According to rev-vdW-DF2, ordered SnSe0.5S0.5 [P21/c] (superlattice period 2 + 2) has a mean nearest-neighbour (NN) distance of sulfur for a coordination number of 3 of 2.686 Å and a mean nearest-neighbour (NN) distance of selenium for a coordination number of 3 of 2.810 Å.